r²SCAN + SOC + Boltzmann transport with a constant relaxation time run on C14 Laves phase Na2Ba, r2SCAN structure (remark: the same calculation in r2SCAN missed its lab check on Hall coefficients for a constant mean free path; a lower, magnetic state may exist) finished: ordinary low-field Hall coefficient RH for B ∥ a at 295 K (negative for electrons) = -6.89 ×10⁻¹⁰ m³/C, initial slope dρ_H/dB of the ordinary Hall resistivity at 295 K for B ∥ c (negative if electron-like) = -5.11 ×10⁻¹⁰ m³/C, direction-averaged ordinary low-field Hall coefficient RH at 295 K (negative for electrons) = -6.30 ×10⁻¹⁰ m³/C
r²SCAN on r²SCAN+rVV10 geometries run on substitutional Hf_Zr defect at the (010) 180° domain wall of Pca2_1 Hf0.5Zr0.5O2, with the tetragonal pattern kept and the polar layers in register, cations ordered in planes that alternate along c, charge 0, defect at (0.5, 0, 0.5) of the non-polar parent's cell, one defect per 53 Å² of wall (remark: not checked against measurements) finished: defect binding energy at the domain wall, where positive values favour binding = -0.001 eV, absolute difference in defect energy between the two domains = 0.001 eV